DFT results

gas-phase electron-impact dissociative ionization GaBr3(CO) + e⁻ → CO⁺ + GaBr3 + 2e⁻ / r2SCAN-D4//ωB97X-D3(BJ) (remark: not checked against measurements) / thermodynamic threshold energy at 0 K: 14.14 eV
bare Pnma-NiSi(010) (shortest cell edge along b), surface Ni atom (bonded to 4 Si, and to Cl of the adsorbate; 0.2 Å above the adsorbate-free surface's top heavy atom) beside intact adsorbed SnCl4, coverage = 0.89/nm2 / r2SCAN ΔSCF on r2SCAN+rVV10 geometries (remark: its lab check passed, but had no case like this; the thin slab distorts; the surface is metastable, as it has a lower form; partly dissociated, with a bond stretched by over 18%; at best metastable, as a reacted form is lower) / Ni 2p3/2 binding energy shift relative to the substrate peak: -0.82 eV / Ni 2p3/2 BE shift from the substrate line (initial-state part only): -0.80 eV / final-state (screening) contribution to the Ni 2p3/2 binding energy shift from the substrate line: -0.02 eV